DFT results

formula & symmetry & method & Ti–Ge nearest-neighbor distance [Å] & Zn–Zn nearest-neighbor distance [Å] \\
\hline
orthorhombic Zn5Ti2Ge & #55 & r2SCAN meta-GGA & 2.62 & 2.63 \\